{"compound": "parallel bilayer of MoSe2 on WSe2 midway between AbA BcB and AbA CaC stacking", "system": "site order bottom to top, uppercase = anion, coherently strained layers, symmetric double-gate doping, T_el = 300 K, fixed ions", "method": "r2SCAN+rVV10", "remark": "not checked against measurements", "electronic free energy relative to AbA BcB stacking with 3×10¹³ electrons per cm² [meV per unit cell]": 14.72}